DFT results

DFT (PBEsol) gives the Mn-Rh-Co-Al compound MnRhCoAl (space group P-43m) a density ρ of 8.197 g cm⁻³, a mean nearest-neighbour (NN) spacing of 2.506 Å and an a of 5.824 Å.

r2SCAN meta-GGA gives Sn4SSe3 (space group Cmmm) a density ρ of 5.817 g cm⁻³, a mean nearest-neighbour (NN) spacing of 2.962 Å, an a of 8.437 Å, a b-axis length of 11.93 Å, a length of lattice vector c of 4.220 Å and an avg. NN distance at the Sn site (6 neighbors) of 2.983 Å.

r2SCAN meta-GGA predicts that hafnium tantalum carbide (HfTa2C) (space group Cmmm) has a density ρ of 14.31 g cm⁻³, a mean nearest-neighbour (NN) spacing of 2.204 Å, an a of 4.790 Å, a b-axis length of 8.674 Å, a length of lattice vector c of 3.086 Å and an avg. NN distance at the Hf site (2 neighbors) of 2.395 Å.

r2SCAN meta-GGA gives iridium ruthenium sulfide (Ir3RuS8) (space group R-3) a density ρ of 8.381 g cm⁻³, a mean nearest-neighbour (NN) spacing of 2.344 Å, an a of 8.047 Å, a length of lattice vector c of 9.902 Å and an avg. NN distance at the S site (3 neighbors) of 2.357 Å.

r2SCAN meta-GGA predicts that barium hafnium selenide (Ba5Hf4Se13) (space group I4/mmm) has a density ρ of 6.272 g cm⁻³, a mean nearest-neighbour (NN) spacing of 2.795 Å, an a of 5.202 Å, a length of lattice vector c of 47.49 Å and a first-shell ⟨d⟩ at the Se site of 2.613 Å.

DFT (PBEsol) gives As2S2Se (space group Pnnm) a density ρ of 4.450 g cm⁻³, a mean nearest-neighbour (NN) spacing of 2.411 Å, an a of 5.144 Å, a b-axis length of 11.53 Å, a length of lattice vector c of 3.685 Å and an avg. NN distance at the As site (6 neighbors) of 2.599 Å.

r2SCAN meta-GGA predicts that Hg4P6N12O (space group I-43m) has a density ρ of 6.535 g cm⁻³, a mean nearest-neighbour (NN) spacing of 1.755 Å, an a of 8.415 Å and an avg. NN distance at the Hg site (4 neighbors) of 2.283 Å.

r2SCAN meta-GGA gives Zr2GeSiO8 (space group I-4) a density ρ of 5.583 g cm⁻³, a mean nearest-neighbour (NN) spacing of 1.785 Å, an a of 4.812 Å, a length of lattice vector c of 10.56 Å and an avg. NN distance at the Zr site (8 neighbors) of 2.212 Å.

r2SCAN meta-GGA gives Sc2TeSe (space group Cm) a density ρ of 5.303 g cm⁻³, a mean nearest-neighbour (NN) spacing of 2.780 Å, an a of 13.54 Å, a b-axis length of 7.807 Å, a length of lattice vector c of 8.345 Å and a β (conventional cell) of 122.6 °.

r2SCAN meta-GGA predicts that manganese phosphide (Mn2P) (space group I4/mcm) has a density ρ of 7.374 g cm⁻³, a mean nearest-neighbour (NN) spacing of 2.264 Å, an a of 5.137 Å, a length of lattice vector c of 4.808 Å and an avg. NN distance at the Mn site (4 neighbors) of 2.264 Å. As measured, Mn2P (Fe2P type, P-62m) has a density of 6.32 g/cm³.

DFT (PBEsol) gives ZnHg3TeSe3 (space group Cm) a density ρ of 7.485 g cm⁻³, a mean nearest-neighbour (NN) spacing of 2.586 Å, an a of 16.02 Å, a b-axis length of 4.309 Å, a length of lattice vector c of 7.489 Å and a β (conventional cell) of 117.7 °.

DFT (PBEsol) predicts that rock-salt CrC ((001) in-plane biaxial strain of -1%) has a density ρ of 6.576 g cm⁻³, a mean nearest-neighbour (NN) spacing of 1.996 Å, a shortest C nearest-neighbour distance of 1.996 Å, a maximum first-shell C–neighbour separation r_max of 2.028 Å and an ε⊥ (normal to the (001) plane) of 0.576 %.